First-principles data

The reaction O-H* + MoF6 → O-MoF5* + HF at a full inhibitor layer of bis(dimethylamino)dimethylsilane (bound by SiMe2(NMe2)2 + H* → SiC4H12N* + C2H7N; 1.8 per nm²), less one molecule per cell, on amorphous Al<sub>2</sub>O<sub>3</sub> with 7.2 OH per 100 Å² of surface (1.11 nm² slab cell, gas phase at 10 Pa) was studied in transition-state theory on optB88-vdW//r2SCAN+rVV10 (remark: not checked against measurements; one patch of a glass that a learned potential made; the slab has a lower form; with estimated vibrations), where its log10 of the net rate per site in s⁻¹, ignoring competing reactions (250 °C) equals 4.1, its log10 of the net rate per site in s⁻¹, ignoring competing reactions (400 °C) equals 3.4 and its log10 of the net rate per site in s⁻¹, ignoring competing reactions (550 °C) equals 2.7. The reaction [C4H9S]* + Ru(tmm)(CO)3 → [C4H9S]Ru(tmm)(CO)2* + CO (Ru(tmm)(CO)3 = tricarbonyl(trimethylenemethane)ruthenium) at a full inhibitor layer of butanethiol (bound by BuSH + OH* → C4H9S* + H2O; 3.8 per nm²), less one molecule per cell, on non-crystalline RuO<sub>2</sub> skin on Ru(0001) carrying 3.8 OH groups per nm² (native oxide of ruthenium, modelled) (1.57 nm² slab cell, gas phase at 10 Pa) was studied in transition-state theory on optB88-vdW//r2SCAN+rVV10 (remark: not checked against measurements; an unconfirmed saddle; its electronic state is in doubt; one patch of a glass that a learned potential made; the reference layer relaxed to a lower form; with estimated vibrations), where its log10 of the net rate per site in s⁻¹, ignoring competing reactions (150 °C) equals -15.7, its log10 of the net rate per site in s⁻¹, ignoring competing reactions (250 °C) equals -12.9 and its log10 of the net rate per site in s⁻¹, ignoring competing reactions (350 °C) equals -11.0. Within transition-state theory on optB88-vdW//r2SCAN+rVV10, the reaction BuSH → SBu* + H* (by S-H scission; BuSH = butanethiol) on clean Mo(110) (1.12 nm² slab cell, gas phase at 10 Pa) (remark: r2SCAN+rVV10 missed its lab check on sticking probabilities) is found to have a log10 of the net rate per site in s⁻¹, ignoring competing reactions (150 °C) of 4.4, a log10 of the net rate per site in s⁻¹, ignoring competing reactions (250 °C) of 4.4, a log10 of the net rate per site in s⁻¹, ignoring competing reactions (350 °C) of 4.3 and a log10 of the net rate per site in s⁻¹, ignoring competing reactions (450 °C) of 4.3. The reaction Ru(tmm)(CO)3 → Ru(tmm)(CO)3* (between the inhibitors; Ru(tmm)(CO)3 = tricarbonyl(trimethylenemethane)ruthenium) at a full inhibitor layer of thiophene (bound by thiophene → C4H4S*; 2.5 per nm²), less one molecule per cell, on bare Ru(0001) (1.57 nm² cell, gas at 10 Pa) was studied in transition-state theory on optB88-vdW//r2SCAN+rVV10 (remark: not checked against measurements; from a constrained structure, not a true saddle; the product can fall back, so it assumes a further step that takes 1 s; the top may be a constrained point on the way into the layer; with estimated vibrations), where its log10 of the net rate per site in s⁻¹, ignoring competing reactions (150 °C) equals 2.1, its log10 of the net rate per site in s⁻¹, ignoring competing reactions (250 °C) equals -1.0 and its log10 of the net rate per site in s⁻¹, ignoring competing reactions (350 °C) equals -3.1. The reaction Ru(EtCp)(dmpd) → Ru(dmpd)* + EtCp* (Ru(EtCp)(dmpd) = (2,4-dimethylpentadienyl)(ethylcyclopentadienyl)ruthenium) on bare TiN(100) (1.16 nm² cell, gas at 10 Pa) was studied in transition-state theory on r2SCAN+rVV10 (remark: this method missed its lab check on sticking probabilities; a higher saddle may lie on the way; a lower path may exist; crowded by its periodic images; the product can fall back, so it assumes a further step that takes 1 s; with estimated vibrations), where its log10 of the net rate per site in s⁻¹, ignoring competing reactions (150 °C) equals -3.9, its log10 of the net rate per site in s⁻¹, ignoring competing reactions (250 °C) equals -5.0, its log10 of the net rate per site in s⁻¹, ignoring competing reactions (350 °C) equals -6.4 and its log10 of the net rate per site in s⁻¹, ignoring competing reactions (450 °C) equals -7.3. Within transition-state theory on rev-vdW-DF2//r2SCAN+rVV10, the reaction [C6H5N]H* + Hf(NMe2)4 → [C6H5N]Hf(NMe2)3* + HNMe2 (Hf(NMe2)4 = tetrakis(dimethylamido)hafnium) at a full inhibitor layer of aniline (bound by aniline + OH* → C6H6N* + H2O; 4.2 per nm²) on amorphous HfO<sub>2</sub> with 6.7 OH per 100 Å² of surface (1.19 nm² slab cell, gas phase at 10 Pa) (remark: not checked against measurements; a higher saddle may lie on the way; an unconfirmed saddle; one patch of a glass that a learned potential made; with estimated vibrations) is found to have a log10 of the net rate per site in s⁻¹, ignoring competing reactions (150 °C) of -20.8, a log10 of the net rate per site in s⁻¹, ignoring competing reactions (250 °C) of -18.0 and a log10 of the net rate per site in s⁻¹, ignoring competing reactions (350 °C) of -16.1. The reaction O-H* + Mo(NtBu)2(NMe2)2 → O-Mo(NtBu)2(NMe2)* + HNMe2 (Mo(NtBu)2(NMe2)2 = bis(tert-butylimido)bis(dimethylamido)molybdenum) at a full inhibitor layer of acetic acid (bound by AcOH + OH* → C2H3O2* + H2O; 3.4 per nm²) on amorphous SiO<sub>2</sub> with 4.1 OH per 100 Å² of surface (1.45 nm² slab cell, gas phase at 10 Pa) was studied in transition-state theory on rev-vdW-DF2//r2SCAN+rVV10 (remark: not checked against measurements; an unconfirmed saddle; one patch of a glass that a learned potential made; the separated products may be too high; the slab has a lower form; with estimated vibrations), where its log10 of the net rate per site in s⁻¹, ignoring competing reactions (150 °C) equals -7.1, its log10 of the net rate per site in s⁻¹, ignoring competing reactions (250 °C) equals -6.9 and its log10 of the net rate per site in s⁻¹, ignoring competing reactions (350 °C) equals -6.8. Within transition-state theory on r2SCAN+rVV10, the reaction O-H* + MoCl5 → O-MoCl4* + HCl at a full inhibitor layer of bis(dimethylamino)dimethylsilane (bound by SiMe2(NMe2)2 + H* → SiC4H12N* + C2H7N; 2.0 per nm²) on amorphous TiO2 with 4.1 OH per nm² (1.46 nm² cell, gas at 10 Pa) (remark: not checked against measurements; one patch of a glass that a learned potential made; the adsorbed precursor is ionized, so this holds only at about one per cell; with estimated vibrations) is found to have a log10 of the net rate per site in s⁻¹, ignoring competing reactions (250 °C) of 3.1, a log10 of the net rate per site in s⁻¹, ignoring competing reactions (400 °C) of 2.4 and a log10 of the net rate per site in s⁻¹, ignoring competing reactions (550 °C) of 1.9. Within transition-state theory on HSE06-D3(BJ)//r2SCAN+rVV10, the reaction Si-H* + Hf(NMe2)4 → Si-NMe2* + HfH(NMe2)3 (Hf(NMe2)4 = tetrakis(dimethylamido)hafnium) at a full inhibitor layer of butylphosphonic acid (bound by BuPO3H2 + H* → PC4H10O3* + H2; 5.1 per nm²) on Si(100)-(2×1), with one H on each dimer atom (1.18 nm² cell, gas at 10 Pa) (remark: not checked against measurements; a surface atom is drawn up, over an unknown barrier; from a constrained structure, not a true saddle; other bonds change too; the final products' energy is unknown; with estimated vibrations) is found to have a log10 of the net rate per site in s⁻¹, ignoring competing reactions (150 °C) of -72.6, a log10 of the net rate per site in s⁻¹, ignoring competing reactions (250 °C) of -59.7 and a log10 of the net rate per site in s⁻¹, ignoring competing reactions (350 °C) of -51.0. Within transition-state theory on optB88-vdW//r2SCAN+rVV10, the reaction Ru(dmbd)(CO)3 → C9H9O3Ru* + H* (by C-H scission; Ru(dmbd)(CO)3 = tricarbonyl(2,3-dimethylbutadiene)ruthenium) on wurtzite-structure (B4) CoO(0001) with 5.7 bridging OH per nm², standing in for the native oxide of cobalt (1.40 nm² slab cell, gas phase at 10 Pa) (remark: r2SCAN+rVV10 missed its lab check on sticking probabilities; a by-product's leaving isn't counted; a lower path may exist; the product can fall back, so it assumes a further step that takes 1 s; this method nearly closes the oxide's gap; with estimated vibrations) is found to have a log10 of the net rate per site in s⁻¹, ignoring competing reactions (150 °C) of -13.1, a log10 of the net rate per site in s⁻¹, ignoring competing reactions (250 °C) of -13.5, a log10 of the net rate per site in s⁻¹, ignoring competing reactions (350 °C) of -13.7 and a log10 of the net rate per site in s⁻¹, ignoring competing reactions (450 °C) of -13.9. Within transition-state theory on HSE06-D3(BJ)//r2SCAN+rVV10, the reaction C2H3O2* + H* → AcOH at a full inhibitor layer of acetic acid (bound by AcOH + OH* → C2H3O2* + H2O; 3.4 per nm²) on amorphous WO<sub>3</sub> with 4.1 OH/nm² (model of the native oxide on W) (in-plane cell area 1.46 nm²) (remark: r2SCAN+rVV10 missed its lab check on layers' densities and losses; a higher saddle may lie on the way; one patch of a glass that a learned potential made; the loss may only thin the layer) is found to have a log10 of the net rate per site in s⁻¹, ignoring competing reactions (150 °C) of 2.3, a log10 of the net rate per site in s⁻¹, ignoring competing reactions (250 °C) of 4.6, a log10 of the net rate per site in s⁻¹, ignoring competing reactions (350 °C) of 5.9 and a log10 of the net rate per site in s⁻¹, ignoring competing reactions (450 °C) of 6.8. Within transition-state theory on optB88-vdW//r2SCAN+rVV10, the reaction C2H3O2* + H* → CH4 + CO2* at a full inhibitor layer of acetic acid (bound by AcOH + NH2* → C2H3O2* + NH3; 4.3 per nm²) on NH<sub>2</sub>/NH-terminated amorphous Si<sub>3</sub>N<sub>4</sub> (4.3 NH<sub>2</sub>/nm², 4.3 NH/nm²) (in-plane cell area 1.16 nm²) (remark: r2SCAN+rVV10 missed its lab check on layers' densities and losses; its edge-sharing tetrahedra may be unusually reactive; one patch of a glass that a learned potential made; the loss may only thin the layer; the slab has a lower form; with estimated vibrations) is found to have a log10 of the net rate per site in s⁻¹, ignoring competing reactions (150 °C) of -28.6, a log10 of the net rate per site in s⁻¹, ignoring competing reactions (250 °C) of -20.6, a log10 of the net rate per site in s⁻¹, ignoring competing reactions (350 °C) of -15.2 and a log10 of the net rate per site in s⁻¹, ignoring competing reactions (450 °C) of -11.2. The reaction H2 → H* + H* on clean W(110) (1.13 nm² slab cell, gas phase at 10 Pa) was studied in transition-state theory on rev-vdW-DF2//r2SCAN+rVV10 (remark: r2SCAN+rVV10 missed its lab check on barriers; assumes that the H is carried off; the adsorbed molecule has a nearly broken bond), where its log10 of the net rate per site in s⁻¹, ignoring competing reactions (150 °C) equals 5.3, its log10 of the net rate per site in s⁻¹, ignoring competing reactions (250 °C) equals 5.2, its log10 of the net rate per site in s⁻¹, ignoring competing reactions (350 °C) equals 5.1 and its log10 of the net rate per site in s⁻¹, ignoring competing reactions (450 °C) equals 5.1. The reaction O-H* + HfCl4 → O-HfCl3* + HCl at a full inhibitor layer of butylphosphonic acid (bound by BuPO3H2 + OH* → PC4H10O3* + H2O; 4.5 per nm²) on hydroxylated monoclinic ZrO<sub>2</sub>(-111) with 4.5 bridging OH nm⁻² (1.33 nm² slab cell, gas phase at 10 Pa) was studied in transition-state theory on ωB97M-V//r2SCAN+rVV10 (remark: not checked against measurements; from a constrained structure, not a true saddle; the final products' energy is unknown; the reference layer relaxed to a lower form; with estimated vibrations), where its log10 of the net rate per site in s⁻¹, ignoring competing reactions (150 °C) equals -45.3, its log10 of the net rate per site in s⁻¹, ignoring competing reactions (250 °C) equals -34.2 and its log10 of the net rate per site in s⁻¹, ignoring competing reactions (350 °C) equals -27.1. The reaction MoCl5 → MoCl4* + Cl* at a full inhibitor layer of acetic acid (bound by AcOH → C2H3O2* + H*; 3.2 per nm²) on clean TiSi<sub>2</sub>(001) with the C54 structure (1.57 nm² slab cell, gas phase at 10 Pa) was studied in transition-state theory on optB88-vdW//r2SCAN+rVV10 (remark: not checked against measurements; an unconfirmed saddle; other bonds change too; the slab has a lower form; with estimated vibrations), where its log10 of the net rate per site in s⁻¹, ignoring competing reactions (250 °C) equals 4.1, its log10 of the net rate per site in s⁻¹, ignoring competing reactions (400 °C) equals 4.1 and its log10 of the net rate per site in s⁻¹, ignoring competing reactions (550 °C) equals 3.8. The reaction Hf(NMe2)4 → C8H23HfN4* + H* (by C-H scission; Hf(NMe2)4 = tetrakis(dimethylamido)hafnium) at a full inhibitor layer of hexanethiol (bound by HexSH → C6H13S* + ½ H2; 6.1 per nm²), less one molecule per cell, on clean Cu(111) (1.48 nm² slab cell, gas phase at 10 Pa) was studied in transition-state theory on optB88-vdW//r2SCAN+rVV10 (remark: not checked against measurements; a structure isn't fully relaxed; a surface atom is drawn up, over an unknown barrier; from a constrained structure, not a true saddle; includes a rearrangement of the surface; the final products' energy is unknown; the inhibitors move aside, over an unknown barrier; with estimated vibrations), where its log10 of the net rate per site in s⁻¹, ignoring competing reactions (150 °C) equals -29.7, its log10 of the net rate per site in s⁻¹, ignoring competing reactions (250 °C) equals -25.0 and its log10 of the net rate per site in s⁻¹, ignoring competing reactions (350 °C) equals -21.9. Within transition-state theory on r2SCAN+rVV10, the reaction O-H* + HfCl4 → O-HfCl3* + HCl at a full inhibitor layer of trimethoxy(propyl)silane (bound by Si(nPr)(OMe)3 + H* → SiC5H13O2* + CH4O; 1.6 per nm²) on amorphous Ta<sub>2</sub>O<sub>5</sub> with 4.7 OH per 100 Å² of surface (1.27 nm² slab cell, gas phase at 10 Pa) (remark: not checked against measurements; one patch of a glass that a learned potential made; the slab has a lower form; with estimated vibrations) is found to have a log10 of the net rate per site in s⁻¹, ignoring competing reactions (150 °C) of 4.1, a log10 of the net rate per site in s⁻¹, ignoring competing reactions (250 °C) of 4.1 and a log10 of the net rate per site in s⁻¹, ignoring competing reactions (350 °C) of 4.1. The reaction Ge-H* + AsH3 → Ge-AsH2* + H2 on H/Si<sub>0.5</sub>Ge<sub>0.5</sub>(100)-(2×1) (two H per dimer, one on each atom) (1.22 nm² slab cell, gas phase at 10 Pa) was studied in transition-state theory on optB88-vdW//r2SCAN+rVV10 (remark: r2SCAN+rVV10 missed its lab check on sticking probabilities; one random arrangement of the alloy; with estimated vibrations), where its log10 of the net rate per site in s⁻¹, ignoring competing reactions (150 °C) equals -15.2, its log10 of the net rate per site in s⁻¹, ignoring competing reactions (250 °C) equals -12.0, its log10 of the net rate per site in s⁻¹, ignoring competing reactions (350 °C) equals -9.7 and its log10 of the net rate per site in s⁻¹, ignoring competing reactions (450 °C) equals -8.1. The reaction Ru(tmm)(CO)3 → Ru(tmm)(CO)2* + CO (Ru(tmm)(CO)3 = tricarbonyl(trimethylenemethane)ruthenium) at a full inhibitor layer of (dimethylamino)trimethylsilane (bound by SiMe3(NMe2) + H* → SiC3H9* + C2H7N; 3.4 per nm²) on amorphous InGaZnO<sub>4</sub> with 6.9 OH per 100 Å² of surface (1.16 nm² slab cell, gas phase at 10 Pa) was studied in transition-state theory on HSE06-D3(BJ)//r2SCAN+rVV10 (remark: not checked against measurements; a structure isn't fully relaxed; from a constrained structure, not a true saddle; one patch of a glass that a learned potential made; the final products' energy is unknown; the slab has a lower form; with estimated vibrations), where its log10 of the net rate per site in s⁻¹, ignoring competing reactions (150 °C) equals -41.1, its log10 of the net rate per site in s⁻¹, ignoring competing reactions (250 °C) equals -33.4 and its log10 of the net rate per site in s⁻¹, ignoring competing reactions (350 °C) equals -28.1. The reaction Ru(EtCp)(NC4H4) → C11H12NRu* + H* (by C-H scission; Ru(EtCp)(NC4H4) = (ethylcyclopentadienyl)(pyrrolyl)ruthenium) on clean Co(0001) (0.84 nm² slab cell, gas phase at 10 Pa) was studied in transition-state theory on rev-vdW-DF2//r2SCAN+rVV10 (remark: this method missed its lab check on sticking probabilities; a higher saddle may lie on the way; assumes that the H is carried off; crowded by its periodic images; the adsorbed molecule has a nearly broken bond; with estimated vibrations), where its log10 of the net rate per site in s⁻¹, ignoring competing reactions (150 °C) equals -1.8, its log10 of the net rate per site in s⁻¹, ignoring competing reactions (250 °C) equals 1.2, its log10 of the net rate per site in s⁻¹, ignoring competing reactions (350 °C) equals 3.2 and its log10 of the net rate per site in s⁻¹, ignoring competing reactions (450 °C) equals 4.0.